DFT results

| compound | space group | functional | result |
|---|---|---|---|
| Sc3Cu4Ga2 | P-3m1 | r2SCAN meta-GGA | interband part of Im ε(ω) at a photon energy of 3 eV 12; interband part of Im ε(ω) at a photon energy of 5 eV 9.8 |
| rhombohedral AlAg₆MgBa₂ | R-3m | r2SCAN meta-GGA | interband part of Im ε(ω) at a photon energy of 3 eV 5.5; interband part of Im ε(ω) at a photon energy of 5 eV 3.9 |
| cubic InZnAu | F-43m | r2SCAN meta-GGA | interband part of Im ε(ω) at a photon energy of 3 eV 11; interband part of Im ε(ω) at a photon energy of 5 eV 3.9 |
| tetragonal Ga₄CuPd₃La₂ | P-4m2 | r2SCAN meta-GGA | interband part of Im ε(ω) at a photon energy of 3 eV 6.3; interband part of Im ε(ω) at a photon energy of 5 eV 6.5 |
| hexagonal ZnTi₆Se₂ | P-62m | r2SCAN meta-GGA | interband part of Im ε(ω) at a photon energy of 3 eV 17; interband part of Im ε(ω) at a photon energy of 5 eV 6.6 |
| tetragonal ZnCuNi | I4mm | r2SCAN meta-GGA | interband part of Im ε(ω) at a photon energy of 0.5 eV 43; interband part of Im ε(ω) at a photon energy of 0.75 eV 34; interband part of Im ε(ω) at a photon energy of 1 eV 34; interband part of Im ε(ω) at a photon energy of 1.25 eV 26; interband part of Im ε(ω) at a photon energy of 1.5 eV 19; interband part of Im ε(ω) at a photon energy of 2 eV 15 |
| orthorhombic Ni₂Zr₂Si₃ | Cmcm | r2SCAN meta-GGA | interband part of Im ε(ω) at a photon energy of 3 eV 14; interband part of Im ε(ω) at a photon energy of 5 eV 12 |
| tetragonal Sr₄Ba₂As₃F₂ | I4/mmm | r2SCAN+rVV10 | interband part of Im ε(ω) at a photon energy of 3 eV 6.8; interband part of Im ε(ω) at a photon energy of 5 eV 5.4 |
| monoclinic Hf₈C₄N₃ | C2/m | r2SCAN meta-GGA | interband part of Im ε(ω) at a photon energy of 3 eV 7.4; interband part of Im ε(ω) at a photon energy of 5 eV 7.0 |
| orthorhombic MnTiZr | Imma | r2SCAN meta-GGA | interband part of Im ε(ω) at a photon energy of 3 eV 13; interband part of Im ε(ω) at a photon energy of 5 eV 10 |
| tetragonal GaZn₆Cu | P4/mmm | r2SCAN meta-GGA | interband part of Im ε(ω) at a photon energy of 0.5 eV 169; interband part of Im ε(ω) at a photon energy of 0.75 eV 97; interband part of Im ε(ω) at a photon energy of 1 eV 43; interband part of Im ε(ω) at a photon energy of 1.25 eV 21; interband part of Im ε(ω) at a photon energy of 1.5 eV 14; interband part of Im ε(ω) at a photon energy of 2 eV 6.9 |
| orthorhombic Mo₃Ti₂Si₃ | Ibam | r2SCAN meta-GGA | interband part of Im ε(ω) at a photon energy of 0.5 eV 94; interband part of Im ε(ω) at a photon energy of 0.75 eV 55; interband part of Im ε(ω) at a photon energy of 1 eV 45; interband part of Im ε(ω) at a photon energy of 1.25 eV 40; interband part of Im ε(ω) at a photon energy of 1.5 eV 33; interband part of Im ε(ω) at a photon energy of 2 eV 23 |